We ran PBEsol on the band of the skeletal bend at CH bonded to two C and Hf (mixed with the skeletal bend at Hf bonded to 11 C and O; the highest in wavenumber of 3 such; 2 modes per cell) at the reacting site after the step O-H* + Hf(MeCp)2Me(OMe) → O-Hf(MeCp)2Me* + MeOH on hydroxylated α-cristobalite SiO₂(101) (single silanols, 4.9 OH/nm²) (1.6 nm² per periodic cell) (remark: such values missed their lab check in r2SCAN+rVV10; the product may have lower forms) and found that its intensity-weighted centroid of the harmonic frequencies is 840 cm^-1.